First-principles data

## P adatom on Cu(110)
r2SCAN+rVV10 results
distance to the nearest Cu atom (at its lowest site): 2.30 Å
height above the clean surface's outermost atom (at its lowest site): 1.00 Å
Bader charge (at its lowest site): -0.52 e
magnitude of its Hirshfeld spin moment (at its lowest site): 0.00 μB